First-principles data

compound	symmetry	system	functional	remark	p-orbital spin population in the atom's PAW sphere [electrons]
alpha-Al$_2$O$_3$	R$\bar{3}$c, #167	Mn-on-Al substitution ($\mathrm{Mn_{Al}}$), charge 0, spin 2, about C1 symmetry, nucleus: O with 3 Al at 1.83 to 1.95 Å and 1 Mn at 1.97 Å, 1.97 Å from the atom with the most spin	DFT-HSE06	-	0.044
monoclinic ZrO$_2$	-	Pd-on-Zr substitution ($\mathrm{Pd_{Zr}}$), charge +2, spin 1, about C1 symmetry, nucleus: O with 4 Zr at 2.16 to 2.33 Å, 3.99 Å from the atom with the most spin	DFT-HSE06	a lower, rearranged state exists	0.024
monoclinic HfO$_2$	P2$_1$/c, #14	vacancy-W pair ($\mathrm{V_{O}}$–$\mathrm{W_{Hf}}$), charge +2, spin 1, on the O site with 3 Hf at a mean 2.08 Å, about C1 symmetry, nucleus: O with 1 W at 1.93 Å and 2 Hf at 2.12 to 2.22 Å, 1.93 Å from the atom with the most spin	DFT-HSE06	-	0.002
beta-Ga$_2$O$_3$	C2/m, #12	Li-N pair ($\mathrm{Li_{i}}$–$\mathrm{N_{O}}$), charge +1, spin 1/2, on the O site with 3 Ga at a mean 1.87 Å, about C1 symmetry, nucleus: N with 3 Ga at 1.89 to 1.95 Å, part of the defect and with the most spin	DFT-HSE06	-	0.582
cubic Y$_2$O$_3$	-	Ge-Ge pair ($\mathrm{Ge_{Y}}$–$\mathrm{Ge_{Y}}$), charge -1, spin 1/2, on the Y site with 6 O at a mean 2.28 Å and the Y site with 6 O at a mean 2.28 Å, about C1 symmetry, nucleus: O with 1 Ge at 1.87 Å and 3 Y at 2.36 to 2.45 Å, 1.87 Å from the atom with the most spin	DFT-HSE06	this charge is never the stable one	0.084
wurtzite GaN	-	O-Mn pair ($\mathrm{O_{N}}$–$\mathrm{Mn_{Ga}}$), charge +1, spin 2, about Cs symmetry, nucleus: N with 1 Mn at 1.93 Å and 3 Ga at 1.97 to 1.98 Å, 1.93 Å from the atom with the most spin	DFT-HSE06	-	-0.079
rutile SnO$_2$	-	H-Zn pair ($\mathrm{H_{i}}$–$\mathrm{Zn_{Sn}}$), charge 0, spin 1/2, about C1 symmetry, nucleus: O with 2 Sn at 2.15 to 2.16 Å and 1 Zn at 2.35 Å, with the most spin	DFT-HSE06	-	0.729
argutite (GeO$_2$)	-	Tc-on-Ge substitution ($\mathrm{Tc_{Ge}}$), charge +2, spin 1/2, about D2h symmetry, nucleus: O with 3 Ge at 1.89 to 1.90 Å, 3.44 Å from the atom with the most spin, mean of 4 alike	DFT-HSE06	-	0.007